{"formula": "gas-phase dissociative attachment (e + RhH(PF3)3 → PF3 + RhH(PF3)2⁻)", "xc": "PBE0-D3(BJ)//ωB97X-D3(BJ)", "remark": "not checked against measurements", "thermochemical threshold energy at 0 K [eV]": 0.03}
{"formula": "diamond cubic Si", "sg": "Fd-3m", "case": "As on Si's site next to interstitial C, net spin 1 μB at charge 0 and 0 μB at charge -1", "xc": "DD-r²SCAN", "remark": "it has rearranged away from the named sites; from an extrapolated curve; such barriers missed their lab check, and real ones can be far lower", "classical capture barrier from the configuration-coordinate curves (hole capture at charge -1) [eV]": 2.02}
{"formula": "polar orthorhombic (Pca21) HfO2 with Sc on 6.25% of the cation sites and compensating vacancies on 1.56% of the O sites", "case": "(111) film at +2% biaxial strain, one quasi-random Hf30Sc2O63 cell", "xc": "LDA", "remark": "not checked against measurements", "mean static permittivity (at fixed strain)": 23.5, "static permittivity normal to the film (at fixed strain)": 22.1, "mean optical permittivity": 5.11, "static permittivity along the long axis a (at fixed strain)": 20.2, "static permittivity along b (at fixed strain)": 25.3, "static permittivity along the polar axis c (at fixed strain)": 25.0}
{"formula": "[1-210] symmetric tilt grain boundary with (10-14) boundary plane in hcp Hf", "xc": "r²SCAN", "remark": "not checked against measurements", "work of cleaving the perfect crystal on the boundary's planes [J/m²]": 4.14}
{"formula": "dissociative electron attachment to gas-phase PH3 yielding H⁻ and PH2", "xc": "r²SCAN-D4//ωB97X-D3(BJ)", "remark": "not checked against measurements", "thermochemical threshold energy at 0 K [eV]": 2.67}
{"formula": "α-Al2O3", "sg": "R-3c", "case": "vacancy of Al, charge 0, spin 3/2, about C3 symmetry, nucleus: O with 4 Al at 1.86 to 2.08 Å, 2.29 Å from the atom with the most spin, mean of 3 alike", "xc": "HSE06", "remark": "the ground state is unsure", "net p spin on the atom (in its PAW sphere) [electrons]": 0.125}
{"formula": "the reaction chd* → cyclo[CH2CHCHCHCHCH]* + H* on Ir(111) precovered with 11.6 F per nm²", "case": "1.03 nm² cell, chd: 1,3-cyclohexadiene", "xc": "rev-vdW-DF2", "C-H distance in the transition state (breaking bond) [Å]": 1.62, "magnitude of the transition state's imaginary frequency (rigid slab) [cm-1]": 456, "net Bader charge on the adsorbate in the transition state [e]": 0.71, "zero-point correction to the forward barrier [eV]": -0.08}
{"formula": "ion-pair production in the gas phase (e + CHI3 → CI3⁺ + H⁻ + e)", "xc": "r²SCAN-D4//ωB97X-D3(BJ)", "remark": "not checked against measurements", "thermochemical threshold energy at 0 K [eV]": 10.38}
{"formula": "cyclo[C(CH2CH3)(SiH3)CHCHCHCH] adsorbed on Ni/Si-terminated NiSi(010) (axes b < a < c)", "xc": "RPBE//rev-vdW-DF2", "remark": "the same calculation in rev-vdW-DF2 missed its lab check", "adsorption energy (negative if bound) [eV]": -0.92, "formation energy (against CH4(g), SiH4(g) and H2(g)) [eV]": 7.41}
{"formula": "amorphous In-Ga-Zn-O (In:Ga:Zn = 5:1:6)", "case": "O atom (neighbours Ga at 1.83 Å (which has 4 O), In at 2.07 Å (5 O), In at 2.19 Å (6 O)), defect-free, quenched sample 2, 1 eV broadening, energy scale calibrated to ZnO's measured peak", "xc": "LAK with a full core hole on r²SCAN geometries", "remark": "such values missed their lab check; a learned potential made the glass", "onset of the O K-edge absorption (where the cross-section reaches 0.25 Mb) [eV]": 531.82, "centroid of the O K-edge absorption (over 528 to 548 eV) [eV]": 538.29, "peak energy of the O K-edge absorption (1st of 2 peaks) [eV]": 533.7, "peak energy of the O K-edge absorption (2nd of 2 peaks) [eV]": 537.1}
{"formula": "a-Si3N4 slab terminated by NH2 (4.3 nm⁻²) and NH (4.3 nm⁻²)", "case": "reaction N-H* + HfCp2Me2 → N-Hf(C5H5)2Me* + CH4 (HfCp2Me2 = bis(cyclopentadienyl)dimethylhafnium), 1.16 nm² cell", "xc": "HSE06-D3(BJ)//r²SCAN+rVV10", "remark": "r2SCAN+rVV10 missed its lab check on barriers; its edge-sharing tetrahedra may be unusually reactive; one patch of a glass that a learned potential made; the slab has a lower form", "activation barrier (from the adsorbed state) [eV]": 0.91, "transition-state energy (relative to the separated reactants) [eV]": -0.07}
{"formula": "amorphous In-Ga-Zn-O (In:Ga:Zn = 1:2:1)", "case": "Ga atom (bonded to 4 O; 3.80 Å from the defect) at interstitial H (charge -1; as a hydroxyl; nearest metals Ga at 2.4 Å, In at 2.5 Å, Ga at 3.0 Å, In at 3.3 Å and Ga at 3.3 Å)", "xc": "r²SCAN", "remark": "such values missed their lab check; a learned potential made the glass; metals trap two of the electrons, and in HSE06 such forms are almost never as stable as charge +1; includes a lasting rearrangement of the glass; the sign means little, as η is near 1", "quadrupole coupling C_Q of ⁷¹Ga [MHz]": 17.1, "field-gradient asymmetry η": 0.90}
{"formula": "Sc-doped wurtzite GaN with Sc on 33.3% of cation sites", "case": "(0001) film at +1% biaxial strain, one quasi-random Ga32Sc16N48 cell", "xc": "r²SCAN+rVV10", "effective coordination number of Ga": 4.0, "mean bond length of Ga [Å]": 1.967, "effective coordination number of Sc": 4.0, "mean bond length of Sc [Å]": 2.086, "effective coordination number of N": 3.9, "mean bond length of N [Å]": 1.998}
{"formula": "Nb", "sg": "Im-3m", "case": "Fe on Nb's site at the coherent twin boundary on (112), after sliding sideways from the ideal structure", "xc": "r²SCAN", "magnetic moment of Fe (on the site nearest the fault plane) [μB]": 2.49, "magnetic moment of Fe (far from the fault) [μB]": 2.15}
{"formula": "Mg1 O1", "case": "v_Mg-N_O, in its lowest form at each charge", "xc": "r²SCAN", "remark": "the supercell may bias an open shell's anisotropy; not checked against measurements", "slope of the formation energy with tensile biaxial strain in the (001) plane (charge -2, Fermi level at the valence band top, minimum over orientations) [meV/%]": -125, "slope of the formation energy with tensile biaxial strain in the (001) plane (charge -2, Fermi level at the valence band top, maximum over orientations) [meV/%]": -87, "slope of the formation energy with tensile strain under uniaxial stress along [110] (charge -2, Fermi level at the valence band top, minimum over orientations) [meV/%]": -59, "slope of the formation energy with tensile strain under uniaxial stress along [110] (charge -2, Fermi level at the valence band top, maximum over orientations) [meV/%]": -42}
{"formula": "the gas-phase dissociation Ru(O)H2 → Ru(O)H + H", "xc": "B2GP-PLYP-D3(BJ)//ωB97X-D3(BJ)", "remark": "not checked against measurements", "bond dissociation energy at 0 K [eV]": 2.72}